Na2BeGeSe4 (I-4), neutral selenium on the sodium site (site 2 of 2), relative to the pure elements, supercell of 32 atoms; r2SCAN meta-GGA (remark: doubtful); defect formation enthalpy ΔH_f 4.17 eV
In7As5Sb2 (I-4m2), neutral arsenic on the antimony site, relative to the pure elements, supercell of 28 atoms; r2SCAN meta-GGA; defect formation enthalpy ΔH_f -0.36 eV
SrCa2Pt (Pnma), neutral strontium-site vacancy, relative to the pure elements, supercell of 32 atoms; r2SCAN meta-GGA (remark: doubtful); defect formation enthalpy ΔH_f 1.60 eV
ScTiO (P4/nmm), neutral Sc vacancy, 24-atom cell, from the pure elements; DFT (PBEsol); defect formation enthalpy ΔH_f 1.49 eV
Au2Ag (I41/amd), neutral silver on the gold site (next to 4 Ag and 8 Au), Au-rich limit, 24-atom supercell; HSE06 hybrid DFT (remark: doubtful: it includes the strain energy of another functional's geometry); defect formation enthalpy ΔH_f 0.07 eV
La3Pt2NiZn3 (P-62m), neutral platinum self-interstitial, relative to the pure elements, supercell of 27 atoms; HSE06 hybrid DFT (remark: doubtful: it includes the strain energy of another functional's geometry); defect formation enthalpy ΔH_f -0.60 eV
AuGaSe2 (P42/m), neutral Se vacancy, 32-atom cell, from the pure elements; HSE06 hybrid DFT (remark: doubtful: it includes the strain energy of another functional's geometry); defect formation enthalpy ΔH_f 1.78 eV
B3N2As (P3m1), neutral boron-site vacancy (site 3 of 6), relative to the pure elements, supercell of 48 atoms; TM (remark: doubtful: it includes the strain energy of another functional's geometry); defect formation enthalpy ΔH_f -3.11 eV
BaInAuGe2 (I4mm), neutral Ge vacancy, 25-atom cell, from the pure elements; DFT (PBEsol); defect formation enthalpy ΔH_f 0.94 eV
MgRh2In (P4/mmm), neutral magnesium-site vacancy, relative to the pure elements, supercell of 32 atoms; r2SCAN+SOC (remark: doubtful: it includes the strain energy of another functional's geometry); defect formation enthalpy ΔH_f 3.53 eV
La2AgIn3 (P3m1), neutral indium on the silver site, relative to the pure elements, supercell of 36 atoms; rev-vdW-DF2 (remark: doubtful: it includes the strain energy of another functional's geometry); defect formation enthalpy ΔH_f -0.12 eV
Au9Ag2Sn (P4/mmm), neutral C interstitial, 24-atom cell, from the pure elements; HSE06 hybrid DFT (remark: doubtful: it includes the strain energy of another functional's geometry); defect formation enthalpy ΔH_f 4.34 eV
Ga6P3As2Sb (Pm), neutral fluorine interstitial defect, relative to the pure elements, supercell of 24 atoms; BEEF-vdW (remark: doubtful: it includes the strain energy of another functional's geometry); defect formation enthalpy ΔH_f -1.71 eV
ordered In0.375Ga0.125Al0.5P (P3m1), neutral phosphorus-site vacancy (site 8 of 8), relative to the pure elements, supercell of 48 atoms; DFT (PBEsol); defect formation enthalpy ΔH_f 4.03 eV
Sc4C2SbP (P-6m2), neutral Sb-on-P antisite, 32-atom cell, from the pure elements; r2SCAN+SOC; defect formation enthalpy ΔH_f 1.36 eV
Sr2CuNi3P4 (P-4m2), neutral P vacancy (site 1 of 3), 30-atom cell, from the pure elements; BEEF-vdW (remark: doubtful: it includes the strain energy of another functional's geometry); defect formation enthalpy ΔH_f 0.94 eV
ScHfRhZn (F-43m), neutral zinc-site vacancy, relative to the pure elements, supercell of 32 atoms; r2SCAN meta-GGA; defect formation enthalpy ΔH_f 0.98 eV
Mn4Co3 (R-3), neutral cobalt on the manganese site (next to 8 Mn), Co-rich limit, 28-atom supercell; r2SCAN meta-GGA; defect formation enthalpy ΔH_f -1.13 eV
NbRhCo2 (P4/mmm), neutral rhodium-site vacancy, relative to the pure elements, supercell of 32 atoms; PET-MAD-S 1.6 (machine-learned potential); defect formation enthalpy ΔH_f 2.87 eV
MgAg2SiS4 (I-42m), neutral magnesium on the silicon site, relative to the pure elements, supercell of 32 atoms; PET-OMat-S+D3(BJ) (machine-learned potential); defect formation enthalpy ΔH_f 0.80 eV
TiPt4Se10 (P-3m1), neutral selenium on the platinum site (site 2 of 2), relative to the pure elements, supercell of 45 atoms; PET-OMat-S (machine-learned potential) (remark: doubtful: it includes the strain energy of another functional's geometry); defect formation enthalpy ΔH_f 1.88 eV
CaMgIn (P31m), neutral Mg-on-In antisite (next to 3 Ca and 6 Mg), 27-atom cell, from the pure elements; HSE06 hybrid DFT (remark: doubtful: it includes the strain energy of another functional's geometry); defect formation enthalpy ΔH_f 1.04 eV
Ba2AgZn4Ge3 (P-4m2), neutral silver-site vacancy, relative to the pure elements, supercell of 40 atoms; DFT (PBEsol); defect formation enthalpy ΔH_f 0.29 eV
ZrCuSn (P63mc), neutral copper-site vacancy, relative to the pure elements, supercell of 36 atoms; DFT-LDA (remark: doubtful: it includes the strain energy of another functional's geometry); defect formation enthalpy ΔH_f 0.62 eV